Calculated properties

C$_{16}$H$_{10}$HgN$_4$O$_2$ [P$\bar{1}$] | r²SCAN+D3(BJ) | formation energy from the elements: -0.10 eV per atom
C$_4$MoTi$_2$Zr [C2/m] | optB88-vdW (remark: doubtful: it includes the strain energy of another functional's geometry) | formation energy from the elements: -0.74 eV per atom
C$_5$H$_8$Te$_3$ [C2/c] | rVV10 | formation energy from the elements: 0.10 eV per atom
F$_2$HLi [R$\bar{3}$m] | LDA | formation energy from the elements: -2.54 eV per atom [lab value: formation enthalpy = -945.3 kJ/mol (298 K)]
CHf$_2$ [P$\bar{3}$m1] | MS1 (remark: doubtful: it includes the strain energy of another functional's geometry) | formation energy from the elements: -0.65 eV per atom
AgCuLi$_3$Y$_3$Zn [P$\bar{6}$] | optB88-vdW (remark: doubtful: it includes the strain energy of another functional's geometry) | formation energy from the elements: -0.17 eV per atom
Hg2Sn2STe3 [Pmmm] | rSCAN (remark: doubtful: it includes the strain energy of another functional's geometry) | formation energy from the elements: -0.18 eV per atom
Mg2Zn3SSe4 [R3m] | r2SCAN | formation energy from the elements: -1.10 eV per atom